Calculated properties

crystal & symmetry & system & functional & remark & result \\
\hline
elementary step *Ni(tmeda)Cl$_{2}$ + *AlI$_{3}$ → *Ni(tmeda)Cl + *AlClI$_{3}$ on NiAl(110) (Al/Ni-terminated) & - & tmeda: tetramethylethylenediamine & optB88-vdW//rev-vdW-DF2 & the same calculation in rev-vdW-DF2 missed its lab check; the saddle is mainly another motion than the bond's breaking; further bonds break past the saddle; the top lies below the separated reactants or products & energy barrier measured from the isolated adsorbed reactants -0.07 eV \\
LuNi$_{2}$ Laves phase & Fd-3m & r2SCAN structure & r2SCAN with spin–orbit coupling + Boltzmann transport with a constant mean free path & the same calculation in r2SCAN missed its lab check & ordinary Hall effect (OHE) coefficient at 295 K (weak field, negative for electrons) 0.969 ×10⁻¹⁰ m³/C \\
layered hexagonal GaN doped with 33.3 cat% In, held flat & - & clamped to the wurtzite phase's (0001) plane at 0% biaxial strain, one quasi-random Ga32In16N48 cell & PBEsol & the same calculation in HSE06 missed its lab check & theoretical E$_{g}$ (counting any defect levels) 1.2 eV \\
In2 Zr1 & I4$_{1}$/amd & r2SCAN structure & r2SCAN with spin–orbit coupling & - & ⟨v$_{F}$⟩ 6.02 ×10⁵ m/s \\
a-InGaZnO (In:Ga:Zn = 1:1:2) & - & O atom (neighbours Ga at 1.84 Å (which has 4 O), Zn at 2.06 Å (5 O), Zn at 2.08 Å (5 O), Zn at 2.15 Å (4 O)), defect-free, quenched sample 3, 1 eV broadening, energy scale calibrated to ZnO's measured peak & r2SCAN with half a core hole & such values missed their lab check; a learned potential made the glass & X-ray absorption onset E$_{onset}$ at the O K edge (0.25 Mb criterion) 532.11 eV; normalized first moment of the O K-edge XAS spectrum over 528–548 eV 538.73 eV; O K-edge XAS peak position (1st of 3 peaks) 535.9 eV; O K-edge XAS peak position (peak 2 of 3) 537.4 eV; energy of the 3rd of 3 peaks in the O K-edge XAS spectrum 540.1 eV \\
diamond-cubic Ge & Fd-3m & F in an interstitial position complexed with the vacancy, net spin 1 μB at charge 0 and 2 μB at charge -1 & HISS + one-dimensional multiphonon theory with HSE06 coupling & the spin is unsure; other routes probably dominate; such values missed their lab check badly, and real capture can be far faster & direct nonradiative multiphonon electron capture cross section at T = 300 K, initial charge state 0 1.8e-21 cm² \\
an extra Cu atom in amorphous Sc2O3 & - & mean over cells' lowest sites & DD-PBE0 on r2SCAN geometries & not checked against measurements; a learned potential made the glass & double donor level (+2/+1) above E$_{v}$ 2.60 eV; transition level (+1/−1) above E$_{v}$ 4.53 eV \\
Ca-Ta co-doped wurtzite GaN with 4.17% Ca and 2.08% Ta on the cation sites & - & stress-free, one quasi-random Ga45Ca2TaN48 cell & LDA & not checked against measurements & a-axis lattice constant 3.182 Å; cell parameter c 5.166 Å \\
Ge-doped Si (Fd-3m, 9.2×10²⁰ cm⁻³, 1.85 at.% substitutional Ge) & - & periodic array of neutral dopants, at the undoped r2SCAN lattice, no spin-orbit coupling & TASK on r2SCAN geometries & not checked against measurements & energy shift of the top of the valence band on doping, with the cores of the host atoms lined up 0.012 eV; VBM spectral weight 100 %; percentage contribution of germanium to the valence band maximum (VBM) 3.2 %; shift of the conduction band minimum on doping, referenced to the host atomic cores 0.006 eV; unfolded spectral weight of the conduction band minimum 99 %; Ge character of the CBM 2.1 % \\
Nb & Im-3m & N migration by the interstitial mechanism, under 1 bar each of NH3 and H2, as if the solution stayed dilute and no compound formed & PBEsol + harmonic transition-state theory on rescaled r2SCAN geometries and vibrations & the same calculation in r2SCAN missed its lab check on diffusivities; beyond the dilute limit, so only a formal value & base-10 logarithm of the permeability in atoms per meter per second at 100 °C 28.7; base-10 logarithm of the permeability in atoms per meter per second at 400 °C 26.6; base-10 logarithm of the permeability in atoms per meter per second at 800 °C 25.8 \\
P42/nmc tetragonal HfO$_{2}$ containing 6.25% silicon on the metal sites & - & clamped to the polar phase's (001) plane at +1% biaxial strain, in its own lowest orientation, one quasi-random Hf30Si2O64 cell & r2SCAN+rVV10 & the tetragonal cell is distorted, and is tetragonal only on average & mean Si charge state from Bader partitioning, positive for electron loss 3.31 e; mean Hf charge state from Bader partitioning, positive for electron loss 2.73 e; mean O charge state from Bader partitioning, positive for electron loss -1.38 e \\
gas-phase reaction Ir(hfac)(CO)2 → Ir(hfac)(CO) + CO & - & hfac: hexafluoroacetylacetonato & a collision-limit estimate on PBE0-D3(BJ) & not checked against measurements & log₁₀ of the upper-bound high-pressure-limit rate coefficient in s⁻¹ at 200 °C -14.9; log₁₀ of the upper-bound high-pressure-limit rate coefficient in s⁻¹ at 300 °C -9.0; log₁₀ of the upper-bound high-pressure-limit rate coefficient in s⁻¹ at 400 °C -5.0 \\